Computed values

Crystal & Symmetry & System & Method & Remark & Local magnetic moment of the W defect atom, positive when parallel to the cell's total moment [Bohr magnetons] \\
\hline
Au & Fm-3m, cubic & W(Au) center & RPBE & it's magnetic in only some functionals & 1.00 \\